{"formula": "Hf4N", "sg": "P-3m1, #164", "case": "(01-11) surface", "xc": "r2SCAN meta-GGA", "surface energy per unit area [J/m^2]": 1.94}
{"formula": "MgBe3TeSe3", "sg": "Pmn21", "xc": "a search for surface states (r2SCAN)", "remark": "may differ on a face or cut of like energy", "theoretical energy range of the band gap covered by surface states [eV]": 0.02, "theoretical band gap narrowing due to occupied surface states [eV]": 0.00, "theoretical band gap narrowing due to unoccupied surface states [eV]": 0.02}
{"formula": "NaLiRh5CuAu4In20", "sg": "Cm, #8", "case": "(100) surface", "xc": "RPBE", "DFT (RPBE) adsorption energy for O* [eV]": 0.26, "CO adsorption energy (RPBE) [eV]": -1.35, "RPBE adsorption energy of O relative to that of CO [eV]": 1.60}
{"formula": "BaZnO2", "sg": "P3_121, #152", "xc": "r2SCAN meta-GGA", "average surface energy of the equilibrium crystal shape [J/m^2]": 0.91, "area fraction of the dominant facet family in the Wulff shape [%]": 22, "flatness of the minimum-surface-energy crystal shape": 1.16, "elongation of the Wulff shape": 1, "Wadell sphericity of the Wulff polyhedron": 0.97, "formation energy of a 5-nanometer particle [eV per atom]": -2.144}
{"formula": "HfO2", "sg": "Pbcn, #60", "case": "(120) surface", "xc": "r2SCAN meta-GGA", "surface energy per unit area [J/m^2]": 1.57}
{"formula": "Nb2Mo4C5", "sg": "C2/m, #12", "case": "isolated O impurity", "xc": "r2SCAN meta-GGA", "solution energy of O on the C site [eV]": -1.98, "C-site substitutional solution enthalpy of O at solute saturation [eV]": 1.67, "volume change per O atom substituting for C [Å³]": 0.2}
{"formula": "W2MoGeSi5", "sg": "I4mm", "case": "interstitial H", "xc": "r2SCAN meta-GGA", "remark": "in a cell of 36 atoms", "interstitial hydrogen binding energy [eV]": -1.38, "relaxation volume of one H interstitial [Å³]": 3.1}
{"formula": "Mo4PdAu", "sg": "P2/m", "case": "(001) surface, sites: 1", "xc": "RPA, on RPBE's structures", "RPA adsorption energy of H [eV]": -0.02, "E_ads^RPA(CO) [eV]": -0.68, "RPA adsorption energy of H relative to that of CO [eV]": 0.66}
{"formula": "KAlW2O8", "sg": "R-3m", "xc": "r2SCAN meta-GGA", "crystal density [g cm⁻³]": 4.14, "cohesion energy [eV per atom]": 6.07}
{"formula": "Ca2CuGa2As3", "sg": "P-6m2, #187", "xc": "DD-r2SCANH with spin-orbit coupling", "theoretical band gap Eg [eV]": 0.63}
{"formula": "Sc8C4N", "sg": "R-3m", "xc": "r2SCAN meta-GGA", "maximum on-site magnetic moment [Bohr magnetons]": 0.05, "volume magnetization μ0M [T]": 0.06, "magnitude of the spin polarization at the Fermi level [%]": 51}
{"formula": "GaAlS3", "sg": "Pnma, #62", "xc": "r2SCAN+rVV10", "shear elastic modulus [GPa]": 28, "elastic modulus [GPa]": 69}
{"formula": "V27ON26", "sg": "P-6m2, #187", "case": "no spin", "xc": "r2SCAN meta-GGA", "cell volume per atom [Å3/atom]": 8.5}
{"formula": "YbIr2Ge2", "sg": "P4/nmm, #129", "case": "(112) surface", "xc": "r2SCAN meta-GGA", "electron work function [eV]": 4.34}
{"formula": "LiSc7Zn8", "sg": "Pm-3m, #221", "xc": "r2SCAN meta-GGA", "E_form [eV per atom]": -0.37}
{"formula": "HfGe2", "sg": "Pmmn, #59", "case": "(114) surface", "xc": "r2SCAN meta-GGA", "surface energy per unit area [J/m^2]": 1.12}